With DFT (r2SCAN), we obtain for LaMnOsO6 (space group P312) a maximum on-site magnetic moment of 2.42 μB and a magnetic polarization J of 0.00 T.
With r2SCAN+rVV10, we obtain for RbAgHgTe2 (space group I-4m2) an E$_{f}$ of -0.5 eV atom⁻¹.
Calculations on Li$_{2}$SiF$_{6}$ (lithium hexafluorosilicate) (space group P2$_{1}$2$_{1}$2) with DFT (PBE) yield a magnetic moment per atom of 0.0 μ_B/atom.
Calculations on Ir$_{3}$TeIBr$_{6}$ (space group R3m) with r2SCAN+rVV10 yield an E$_{f}$ of -0.3 eV atom⁻¹.
Calculations on NbNi$_{6}$Al (space group Pmm2) with DFT (r2SCAN) yield an E$_{f}$ of -0.3 eV atom⁻¹.
With r2SCAN+U, we obtain for Ni$_{2}$O$_{3}$ (nickel(III) oxide) (space group R$\bar{3}$c) a spin polarisation of the current along its most favourable direction of 0.0 %, a maximum altermagnetic splitting ΔE$_{max}$ of 0.00 eV and a mean altermagnetic spin-splitting energy ⟨ΔE⟩ of 0.000 eV.
With r2SCAN+rVV10 fit to orders, we obtain for MgCrSiO$_{4}$ (space group Imma) (transition: Néel) a Curie–Weiss temperature Θ$_{CW}$ from exchange parameters fitted to magnetic orderings of -659 K, a magnon band width W$_{mag}$ (fit to spin configurations) of 83 meV and a magnon velocity from energy mapping of 33.8 km s⁻¹.
Calculations on NaClO$_{4}$ (sodium perchlorate) (space group F$\bar{4}$3m) with hybrid DFT (HSE06) yield a computed band gap of 7.2 eV.